DFT results

HSE06 hybrid DFT predicts that an O vacancy with added F near the SiO2/Si(001) interface (model 3) (1.8 Å into the amorphous SiO2 from interface 1) (remark: one site in one model; not checked against measurements) has an energy of the passivation reaction with respect to free F2 molecules, for a Fermi level at the center of the Si bandgap (negative values exothermic) of -3.69 eV and a passivation energy with HF, releasing 1/2 H2 (negative if exothermic, Fermi level at Si midgap) of -0.78 eV.
HSE06 hybrid DFT predicts that Sn_Ga-F complex near the a-HfO2/a-InGaZnO4 interface (2.9 Å into the amorphous InGaZnO4 from interface 1) (remark: one site in one model; its depth differs with its charge; not checked against measurements) has a passivation reaction energy referenced to F2 molecules, with the Fermi level at mid-gap of amorphous InGaZnO4 (negative = exothermic) of -1.86 eV and a defect passivation energy using HF precursor, 1/2 H2 released, mid-gap Fermi level of amorphous InGaZnO4 (negative = energy released) of 1.04 eV.